First-principles data

SevenNet-l3i5 (machine-learned potential) run on Ca2PtCuAl4 in Amm2 finished: lowest optical-branch frequency at the BZ center (negative for an imaginary mode) = 85.96 cm^-1
DFT-PBEsol run on Li2SSe3Ta2 in P3m1 finished: harmonic mean of the directional hole effective masses = 0.697 m0, modulus of rigidity (Hill average) = 55.66 GPa, Hill-averaged Young's modulus = 135.7 GPa, elastic stiffness coefficient c11 = 181.1 GPa, elastic stiffness coefficient c12 = 44.30 GPa